## La2Fe6Co6P7 in P-6, No. 174
r²SCAN results
formation energy: -0.58 eV/atom

## C12H12Br2CuN2O3 in P-1
r2SCAN+rVV10 results
formation energy: -0.18 eV/atom

## Hf2CoIrSb2 in Pm
r²SCAN results
formation energy: -0.85 eV/atom

## Y3Co2Sn3 in Cmcm
r²SCAN results
formation energy: -0.56 eV/atom